Simulation summary

## the reactant complex of the gas-phase abstraction Cu(acac)2 + OH → Cu(CH3C(O)CHC(CH2)O)(acac) + H2O, triplet; acac: acetylacetonate
ωB97X-D3(BJ) results
N$_{α}$ − N$_{β}$ on the first reactant fragment: 1.62